| Compound | Space group | System | Method | Remark | Result | measured |
|---|---|---|---|---|---|---|
| adlayer of tmm on Al-terminated RuAl(100) | - | 1.07 nm² cell, tmm: trimethylenemethane | rev-vdW-DF2 | not checked against measurements | E_f per adsorbate at 0.9 nm⁻² (average, referenced to CH₄(g) and H₂(g)) 2.56 eV; E_f per adsorbate at 1.9 nm⁻² (average, referenced to CH₄(g) and H₂(g)) 2.52 eV; E_f per adsorbate at 2.8 nm⁻² (average, referenced to CH₄(g) and H₂(g)) 2.55 eV; E_f per adsorbate at 3.7 nm⁻² (average, referenced to CH₄(g) and H₂(g)) 3.03 eV | - |
| α-quartz O₂Si | P3₂21 | carbon replacing oxygen complexed with carbon replacing oxygen, charge -1, spin 1/2, about C1 symmetry, nucleus: Si with 3 O at 1.63 to 1.66 Å and 1 C at 1.80 Å, 2.83 Å from the atom with the most spin | PBEsol on HSE06 geometries | - | ∫(ρ↑ − ρ↓) dV over the atom's Voronoi cell 0.040 electrons | - |
| cubic O₃Y₂ | - | vacant oxygen site, most stable geometry for each charge state | DD-r²SCAN | not checked against measurements | (0/1+) charge transition level above the VBM 4.97 eV; pressure coefficient of the (+1/0) charge transition level with respect to the valence band edge 4 meV/GPa; d(E_C − E_T)/dp, +1/0 level 25 meV/GPa | - |
| EtI adsorbed on β-Si3N4(0001) with 6.0 F and 6.0 NH per nm² | - | 0.67 intact molecules per nm² | r²SCAN+rVV10 | not checked against measurements | adsorption energy, defined as E(adsorbate/surface) − E(surface) − E(free adsorbate) -0.45 eV | - |
| m-HfO₂ | - | hydrogen at an interstitial site | DD-RSH-CAM | - | distance between H and its nearest neighbor O in the +1 charge state 0.97 Å; distance between H and its nearest neighbor Hf in the -1 charge state 2.00 Å | - |
| H_i in a-Ga-Zn-O (Ga:Zn = 1:1) | - | - | HSE | a learned potential made the glass; not checked against measurements; the RPA puts such levels lower in energy | standard deviation across samples of the (+1/-1) charge transition level, using the most stable site for each charge state (hydride only for charge -1) 0.15 eV; standard deviation over samples of the +1/-1 transition level, between each charge's most stable site 0.14 eV | - |
| GaN | - | zinc replacing gallium, in the q = -1 charge state | GGA-PBEsol | - | Zn self-force constant (same in all directions) 11.1 eV/Å² | - |
| gaseous Mo(CO)5(OH2) | - | name: aquapentacarbonylmolybdenum | binary-encounter-Bethe (BEB) theory on Hartree-Fock orbitals with an ωB97M-V threshold | not checked against measurements; its ionization threshold is unsure; Hartree-Fock's electronic state may differ from DFT's | total electron impact ionisation cross-section at 50 eV 18.5 Å²; total electron impact ionisation cross-section at 70 eV 20.5 Å²; total electron impact ionisation cross-section at 100 eV 20.8 Å²; total electron impact ionisation cross-section at 200 eV 17.6 Å²; total electron impact ionisation cross-section at 500 eV 10.9 Å²; total electron impact ionisation cross-section at 1000 eV 6.75 Å² | - |
| the gas-phase dissociation SnCl(OEt)⁺ → Sn(OEt) + Cl⁺ | - | - | ωB97M-V//ωB97X-D3(BJ) | not checked against measurements | ΔE of dissociation at 0 K 8.01 eV | - |
| PdSn3 | Cmce | r2SCAN structure, axes b < c < a | HSE06 + Boltzmann transport with a constant relaxation time | the same calculation in r2SCAN missed its lab check on Hall coefficients for a constant mean free path | ordinary Hall effect (OHE) coefficient in a weak a-axis magnetic field at 295 K (negative for electrons) -6.94 ×10⁻¹⁰ m³/C; ordinary Hall coefficient R_0 at 295 K in a weak field parallel to b (negative for electron-like carriers) 1.07 ×10⁻¹⁰ m³/C; normal Hall coefficient at 295 K in a weak magnetic field parallel to c (negative for n-type conduction) -1.14 ×10⁻¹⁰ m³/C; ordinary R_H at 295 K (low-field limit, directional average, negative if electron-like) -2.33 ×10⁻¹⁰ m³/C | - |
| the gas-phase dissociation CFBrI2 → CBrI2 + F | - | - | B2GP-PLYP-D3(BJ)//ωB97X-D3(BJ) | not checked against measurements | D_0 4.19 eV | - |
| gaseous Mg(OH)(OMe) | - | name: hydroxo(methoxo)magnesium | ωB97X-D3(BJ) | - | E_ZPE 1.454 eV; harmonic frequency of the softest vibrational mode 76 cm-1; highest vibrational frequency in the harmonic approximation 4082 cm-1 | - |
| hydroxylated α-Al2O3(0001), with 5.1 terminal OH and 5.1 bridging OH per nm² | - | reaction O-H* + SiMe3(NMe2) → O-SiMe3* + HNMe2 (first ligand exchange), A = 1.37 nm² per surface cell | rev-vdW-DF2//r²SCAN+rVV10 | not checked against measurements | reactant adsorption energy (negative if bound) -0.65 eV; net reaction energy including product desorption, from separated reactants to separated products -0.87 eV; E_rxn with the gaseous product still adsorbed, relative to the separated reactants -1.17 eV; desorption energy of the gaseous product 0.30 eV | - |
| surface reaction cyclo[C(CH₂CH₃)CH₂CH₂CH₂CH₂](ads) → cyclo[C(CH₂CH₃)CH₂CH₂CH₂CH](ads) + H(ads) on CoAl(110) with mixed Al/Co termination | - | - | r²SCAN+rVV10//rev-vdW-DF2 | the same calculation in rev-vdW-DF2 missed its lab check; no saddle, as the path falls straight to the products; the slab's lower magnetic state isn't used; the top lies below the separated reactants or products | energy barrier of the proposed pathway from the adsorbed reactant -0.06 eV | - |
| InGaZnO4 | P2/m | interstitial F next to interstitial F, Ga and Zn ordered in rows, charge -1, spin 1/2, about Cs symmetry, nucleus: F with 1 Ga at 1.89 Å and 1 Zn at 1.99 Å, part of the defect, 2.61 Å from the atom with the most spin, mean of 2 alike | HSE | this charge is never the stable one | ∫(ρ↑ − ρ↓) dV over the atom's Voronoi cell 0.002 electrons; p-orbital spin population in the atom's PAW sphere 0.002 electrons | - |
| CoSi2 | Fm-3m | (111) surface, outer planes as cut: Si/Si/Co/Si at depths of 0.0/1.5/2.3/3.1 Å | optB88-vdW//rev-vdW-DF2 | not checked against measurements | workfunction 5.60 eV | CoSi2 (Fm-3m): work function 4.55 eV (polycrystal) |
| atomic F adsorbed on bare anatase TiO2(101) | - | areal density of adsorbates: 0.86 nm⁻² | RPBE-D3//r²SCAN+rVV10 | not checked against measurements | adsorption energy, defined as E(adsorbate/surface) − E(surface) − E(free adsorbate) -1.77 eV; adsorption energy using one-half the total energy of free F₂ as the zero -0.79 eV | - |
| amorphous Ga2O3 | - | Ga atom (bonded to 5 O at 1.84 to 2.07 Å), defect-free, quenched sample 3 | r²SCAN with semicore states | such values missed their lab check; a learned potential made the glass | gallium-71 quadrupolar coupling C_Q -21.8 MHz | - |
| Si | - | fluorine at an interstitial site complexed with a substitutional nitrogen impurity, charge state 0, C1 symmetry, close to Cs | RPBE at r²SCAN's lattice | - | d(F–Si) at the defect (64-atom host supercell, 1 k-point) 1.641 Å; mean N–Si distance over 3 neighbors of the defect N atom in a 64-site cell with one k-point 1.845 Å | - |
| Bi-doped Si (Fd-3m, 3.12 at.% substitutional Bi, 1.5×10²¹ cm⁻³) | - | periodically doped with neutral impurities, r2SCAN cell parameters from before doping, excluding SOC | r²SCAN | not checked against measurements | doped-to-undoped band velocity ratio at the Fermi surface, corrected for supercell band folding 1.01; spectral weight of the unfolded band at the Fermi surface 90 %; relative Bi weight in the band's Fermi-surface states 8.4 %; projected weight of the undoped band on the atom to be replaced, at the Fermi surface 3.1 % | - |
| wurtzite GaN with Ca on 8.33% of the cation sites and Hf on 8.33% of the cation sites | - | (0001) film at -2% biaxial strain, one quasi-random Ga40Ca4Hf4N48 cell | DFT-LDA | not checked against measurements | thickness-extensional coupling factor squared, k_t² 1.6 % | - |
| N on O's site in a stack of amorphous Al₂O₃ between Pt(111) electrodes | - | 1.1 Å from the terminating plane of the electrode at interface 1, local bonding 2 Al + 1 Pt, density per area 9.9×10¹³ cm⁻² | LAK | one site in one model; the defect moves or rebonds away from this site; includes a wider rearrangement of the stack; another form of the defect shifts it differently; run without spin; only its sign was checked against measurements | change in n-type Schottky barrier height, ΔSBH_n (positive with rising EWF) -0.02 eV | - |
| decomposition of adsorbed MoH(CO) to adsorbed MoH and adsorbed CO on the Mo(110) surface | - | - | rev-vdW-DF2 | - | Mo-C separation at the saddle point for the dissociating bond 3.32 Å; absolute value of the transition-state imaginary frequency, frozen slab 29 cm-1; net QTAIM charge on the adsorbate in the transition state -0.93 e; zero-point energy contribution to the forward activation barrier -0.01 eV | - |
| surface decomposition of SiCl₂I₂* to SiCl₂I* + I* on the Si termination of tetragonal-phase MoSi₂(112) | - | - | optB88-vdW//rev-vdW-DF2 | the same calculation in rev-vdW-DF2 missed its lab check | transition-state energy referenced to the vapour-phase reactant -0.95 eV | - |